crystal; space group; system; theory; calculated minimum direct band gap [eV]
Al1 Hf2 K1 O6; P4/mmm, tetragonal; on the lattice of KScHf2O6; r2SCAN; 1.011
tetragonal perovskite PbTiO3; -; +0.75% uniaxial strain along [110]; GW (G₀W₀@PBE); 4.588
Ge2 S5 Sb2; Cm, monoclinic; -; HSEsol; 0.754
Al1 Nb1 O4; P-4m2, tetragonal; on the lattice of TiNbO4; revPBE; 1.937
O6 Sr1 Ti1 Y2; R32, rhombohedral; -; PBEsol; 2.417
SiPBr; Ima2; +2% uniaxial strain along [001]; PBE+D3(BJ); 1.235
Tl9Sb2AsS9; P3m1; -; HSE06@PBE; 2.095
Cu2 Ga1 In1 Se4; I-4, tetragonal; +4.5% uniaxial strain along [001]; HSE03; 0.715